TASK gives Al on Ga's site near the interface of amorphous Al2O3 on amorphous InGaZnO4 (0.3 Å into the amorphous InGaZnO4 from interface 2, at a site bonded to 5 O) (remark: one site in one model; involves a charge at which the stack's own anions bond to each other; not converged with the cell's size; the same calculation in HSE06 missed its lab check) a spacing of the (q/q−1) and (q+1/q) charge transition levels, U_eff = ε(q/q−1) − ε(q+1/q), at q = +1 of 0.23 eV.

HSE06 gives interstitial O near the interface of SiO2 on the polar faces of 4H-SiC (0.3 Å into the 4H-SiC from interface 1, the Si face, (0001), of 4H-SiC against SiO2, bonded to 1 C + 1 Si at charge 0, bonded to 4 Si at charge -2) (remark: one site in one model; its depth differs with its charge; this method missed its lab check) a spacing of the (q/q−1) and (q+1/q) charge transition levels, U_eff = ε(q/q−1) − ε(q+1/q), at q = -1 of -5.03 eV.

HSE06 gives O interstitial near the interfaces of HfO2 on SiO2 on Si(110) (1.1 Å into the amorphous HfO2 from interface 3, the second interface of SiO2 with HfO2, bonded to 3 Hf + 1 O at charge 0, bonded to 2 Hf at charge -2) (remark: one site in one model; its depth differs with its charge; this method missed its lab check) a spacing of the (q/q−1) and (q+1/q) charge transition levels, U_eff = ε(q/q−1) − ε(q+1/q), at q = -1 of -0.16 eV.

TASK predicts that Al on Si's site near the interface of SiO2 on the polar faces of Al0.25Ga0.75N (5.7 Å into the amorphous SiO2 from interface 2, the N face, (000-1), of Al0.25Ga0.75N against SiO2, at a site bonded to 4 O) (remark: one site in one model; the same calculation in HSE06 missed its lab check) has a spacing of the (q/q−1) and (q+1/q) charge transition levels, U_eff = ε(q/q−1) − ε(q+1/q), at q = 0 of 0.84 eV.

HISS gives substitutional N on an O site near the amorphous HfO2/amorphous InGa3Zn2O8 interface (d = 0.6 Å from interface 1 into a-InGa3Zn2O8, first shell 1 Ga / 1 Hf / 1 Zn) (remark: one site in one model; includes a wider rearrangement of the stack; not converged with the cell's size; the same calculation in HSE06 missed its lab check) a spacing of the (q/q−1) and (q+1/q) charge transition levels, U_eff = ε(q/q−1) − ε(q+1/q), at q = +3 of 0.33 eV, a spacing of the (q/q−1) and (q+1/q) charge transition levels, U_eff = ε(q/q−1) − ε(q+1/q), at q = +2 of 0.44 eV, a spacing of the (q/q−1) and (q+1/q) charge transition levels, U_eff = ε(q/q−1) − ε(q+1/q), at q = +1 of 0.11 eV and a spacing of the (q/q−1) and (q+1/q) charge transition levels, U_eff = ε(q/q−1) − ε(q+1/q), at q = 0 of -0.36 eV.